r²SCAN+rVV10 run on C13H10Cl2N2O (P-1) finished: average Bader charge of C = 0.25 e, average Bader charge of H = 0.10 e, average Bader charge of O = -1.20 e, average Bader charge of N = -1.32 e, average Bader charge of Cl = -0.23 e
HSE06 hybrid DFT run on Ba2SiTe4 (P21/m) finished: theoretical band gap E_g = 1.77 eV